DFT results

CdHg4SeTe4 [R3m] by PBEsol => formation energy -0.2 eV per atom
Bi2Zn3Sr3AsH3 [R3] by r2SCAN => formation energy -0.7 eV per atom
TiTaCuC [R3m] by PBEsol => formation energy -0.4 eV per atom
Ni3Cu3Li2 [Fmmm] by HSE06 => formation energy 0.1 eV per atom
CrMoTi2 [Fm-3m] by r2SCAN (remark: not the ground state) => formation energy 0.0 eV per atom
Zr2HfS3Se3 [P3m1] by PBEsol (remark: doubtful: it includes the strain energy of another functional's geometry) => formation energy -1.5 eV per atom
RhVNb2 [P4/mmm] by AM05 => formation energy -0.2 eV per atom
In5GaAsPSb4 [Cm] by PET-MAD-S 1.6 (machine-learned potential) => formation energy -0.3 eV per atom
ordered PdAl0.75Ga0.25 [Im-3m] by HSE06 => formation energy -1.0 eV per atom
VGe2 [I4/mmm] by rSCAN (remark: doubtful: it includes the strain energy of another functional's geometry) => formation energy -0.1 eV per atom
SnNi6Hf [P4/mmm] by LDA => formation energy -0.4 eV per atom
BaSBr [Immm] by PBEsol => formation energy -1.9 eV per atom
Sr4In6O12Te [I-43m] by PBEsol+D3(BJ) (remark: doubtful: it includes the strain energy of another functional's geometry) => formation energy -1.8 eV per atom
RbZnLuBr6 [P312] by r2SCAN+D3(BJ)+SOC => formation energy -1.9 eV per atom
GaRhRuGe [F-43m] by PBEsol => formation energy -0.5 eV per atom
Sn2ZrHfSe4Te4 [C2/m] by LDA (remark: doubtful: it includes the strain energy of another functional's geometry) => formation energy -0.6 eV per atom
Rb5KO2Te [P4/mmm] by HSE06 => formation energy -0.9 eV per atom
ordered Si0.125Ge0.875 [P3m1] by PBEsol => formation energy 0.0 eV per atom
Ga2Cr2YC [P4/mmm] by PET-OMat-S (machine-learned potential) => formation energy -0.3 eV per atom
GeSi5C6 [C222] by r2SCAN+rVV10 (remark: doubtful: it includes the strain energy of another functional's geometry) => formation energy -0.2 eV per atom
Sc2SrO4 [Fd-3m] by PBEsol => formation energy -3.4 eV per atom
GaAlSrS2Se2 [Ama2] by r2SCAN => formation energy -1.4 eV per atom
Cd5MgSr [I-4m2] by PET-MAD-S 1.6 (machine-learned potential) => formation energy -0.3 eV per atom
AlCsTe2 [C2/c] by r2SCAN+D3(BJ) => formation energy -1.0 eV per atom